PBEsol run on Ta4CN3 (P2/m) finished: minimum optical phonon frequency ω_min at the Γ point (imaginary modes negative) = 117.8 1/cm, electron-phonon coupling strength λ = 0.348, electron mean free path at 300 K = 7.698 nm
HSE06 run on Ga2Se2Te (I41md), -1.5% biaxial strain in the (110) plane finished: minimum optical phonon frequency ω_min at the Γ point (imaginary modes negative) = 43.07 1/cm